In<sub>4</sub>Al<sub>2</sub>P<sub>5</sub>As in P3m1 (+0.8% biaxial strain parallel to (0001)) was studied in GFN1-xTB (tight binding), where its strain energy E<sub>s</sub> equals 1.131 meV per atom and its half-trace of the in-plane stress tensor (compression negative) equals 0.906 GPa.
Within GGA-PBEsol, SrNiPdSi in P-6m2 is found to have a mean density of states in a window of roughly ±0.2 eV centred on E<sub>F</sub> of 0.550 states/eV per atom.